Computed values

At the r²SCAN+rVV10 level, the etch step (*Si)2SiH2 → the surface without it + SiH2(g) (SiH2 leaving; once the site has reacted with 1 H2) on H-terminated Si0.5Ge0.5(100)-(2×1) with one H per dimer atom (at the Si that starts bonded to H at 1.49, H at 1.49, Si at 2.35 and Si at 2.35 Å, whose 2.35 Å bond breaks, 1.22 nm² cell) (remark: this method missed its lab check on barriers; no saddle was found; one random arrangement of the alloy) shows an activation barrier of 4.93 eV.